First-principles data

Formula & System & Functional & Remark & Adsorbate binding energy (negative = attractive) [eV] & ΔE$_{ads}$ relative to the clean surface (positive = weaker adsorption) [eV] \\
\hline
(CH3)2NNH2 on Ru(0001) with 2.9 TMM nm⁻² preadsorbed & 1.02 nm² cell, tmm: trimethylenemethane & rev-vdW-DF2 & this method missed its lab check on clean surfaces & -0.55 & 1.26 \\